Computed values

r2SCAN on HSE06 geometries run on alpha-alumina (#167), F–F complex (F_O–F_O), charge -1, spin 1/2, about C1 symmetry, nucleus: Al with 5 O at 1.84 to 2.06 Å, 2.61 Å from the atom with the most spin (remark: this charge is never the stable one; the isotropic part lacks core polarization) finished: isotropic hyperfine parameter a for ²⁷Al = 553 MHz, ²⁷Al anisotropic hyperfine constant b (A∥ = a + 2b) = 22.6 MHz
DFT (r2SCAN) run on amorphous InGaZnO_x (In/Ga/Zn molar ratio 2/1/3), O atom (bonded to 2 In and 2 Ga; 3.49 Å from the defect) at an O vacancy holding one H (charge -1; as H on metal; the missing O was bonded to 2 In, 1 Ga and 1 Zn; nearest metals In at 1.8 Å, In at 2.2 Å, Ga at 2.4 Å, Zn at 2.8 Å and Zn at 3.4 Å) (remark: such values missed their lab check; a learned potential made the glass; it may ionize in a larger cell; metals trap two of the electrons, and in HSE06 such forms are almost never as stable as charge +1; includes a lasting rearrangement of the glass) finished: ¹⁷O quadrupolar coupling constant C_Q = -1.48 MHz, EFG asymmetry parameter η = 0.86